DFT-r2SCAN predicts that BCu2N in R3m has a current spin polarization (I_maj − I_min)/(I_maj + I_min) of 0.00 %, a minimum directional plasma frequency of 1.57 eV, a largest principal plasma frequency of 6.62 eV, a ρ_0λ of 15.0 10⁻¹⁶ Ω m², a minimum ρλ over the transport axes of 10.4 10⁻¹⁶ Ω m² and a (ρλ)_max (worst axis) of 132.1 10⁻¹⁶ Ω m².